First-principles data

* Na2As2Se5 in C2/m: r2SCAN+rVV10 shifted to the HSE06 gap photon energy at which the direct absorption coefficient reaches 10 μm⁻¹ 0.67 eV, ideal solar cell efficiency for a 0.5 μm thick absorber with direct absorption only 19.3 %